First-principles data

Task: estimate the r2SCAN+rVV10 result for a freestanding ZrO2 membrane with (101) faces and 5 cation layers, derived from the polar oIII polymorph (Pca2_1) (polar axis: c, adsorbates: none, face labels: as-cut polarization) (remark: this method missed its lab check; the film left that phase as it relaxed, and what it became depends on the search).
Answer: change from the bulk in the spacing between cation layers 1 and 2 (counted from the polarization's positive face) -18.2 %, change from the bulk in the spacing between cation layers 2 and 3 (counted from the polarization's positive face) 12.2 %, change from the bulk in the spacing between cation layers 3 and 4 (counted from the polarization's positive face) 11.9 % and change from the bulk in the spacing between cation layers 4 and 5 (counted from the polarization's positive face) -18.0 %

Task: estimate the scalar-relativistic PBE0 result for an isolated pair of neutral He and Hf atoms (lowest electronic state found, spin-unrestricted) (remark: unlike r2SCAN's).
Answer: net number of unpaired spins (0.2 Å apart) 4

Task: estimate the RPBE result for a single Ni adatom on the Ni(100) surface.
Answer: distance to the nearest Ni atom (at the easiest hop's saddle) 2.24 Å, height above the clean surface's outermost atom (at the easiest hop's saddle) 1.75 Å, Bader charge (at the easiest hop's saddle) 0.05 e and magnitude of its Hirshfeld spin moment (at the easiest hop's saddle) 0.92 μB

Q: What does DFT (r2SCAN) give for an H atom (of a hydroxyl; nearest O at 0.977 and 2.00 Å; its O has In at 2.18 Å (which has 5 O), In at 2.30 Å (5 O), In at 2.35 Å (6 O)) at interstitial H (charge +1; as a hydroxyl; nearest metals In at 2.6 Å, In at 2.6 Å, In at 2.7 Å, Ga at 2.8 Å and Ga at 2.8 Å) in low-density a-InGaZnO4 (ρ = 5.53 g/cm³) (remark: such values missed their lab check, which had only other elements; a learned potential made the glass; includes a lasting rearrangement of the glass)?
A: The quadrupole coupling C_Q of ²H is 0.257 MHz and the field-gradient asymmetry η is 0.06.

Q: What does DFT (r2SCAN) give for Hf0.5Zr0.5O2, polar orthorhombic phase (Pca21) (single-domain (001) epitaxial film at -2% in-plane biaxial strain, single Hf16Zr16O64 SQS, 1 ∥ long axis, 3 ∥ polarization defined relative to the fluorite phase) (remark: not checked against measurements)?
A: The piezoelectric constant d33,f of a clamped film (along its normal) is -1.66 pm/V.

Q: What does HSE06 (relaxed in HSE06) give for Cl_i in a-In-Zn-O (In:Zn = 1:3) (at a site where it rests at charge -1 as a chloride ion, with Cl bonded to Zn at 2.26 Å, Zn at 2.62 Å, Zn at 2.79 Å, In at 2.83 Å, Fermi level at the conduction band minimum, against ½Cl2) (remark: a learned potential made the glass; not checked against measurements; one site in one model; includes a lasting rearrangement of the glass)?
A: The formation energy (charge -1) is -0.08 eV.

Q: What does LAK ΔSCF on r2SCAN geometries give for a Ti atom (bonded to 1 C at 2.10 Å, 1 O at 2.54 Å, 3 Al at 2.82 to 2.91 Å and 1 Hf at 3.27 Å; in the electrode's outer plane) in a stack of monoclinic HfO2(001) film with Ti3AlC(001) top and bottom electrodes (remark: atoms' shifts narrowly missed their lab check; one small model of the interface; the stack's own moments are left out)?
A: The core-level Ti 2p3/2 binding energy (from the Fermi level, calibrated to one measured line) is 454.36 eV and the core-level Ti 2p binding-energy shift (relative to the mean line inside the electrode) is 0.24 eV.

Q: What does DD-PBE0 on HSE06 geometries give for F_O in α-Al2O3 [#167] (charge 0, spin 1/2, about C2 symmetry, nucleus: Al with 1 F at 1.78 Å and 5 O at 1.85 to 1.97 Å, 2.96 Å from the atom with the most spin, mean of 2 alike) (remark: this charge is never the stable one)?
A: The quadrupole coupling eQVzz/h of ²⁷Al is -2.86 MHz and the net spin on the atom (in its Voronoi cell) is 0.009 electrons.